First-principles data

1. ordered ZnS0.25Te0.75 (P3m1): GLLB-SC hole effective mass (harmonic mean over directions) 0.267 m_e
2. AlCu3 (Pmmm): LDA volume 12 Å³/atom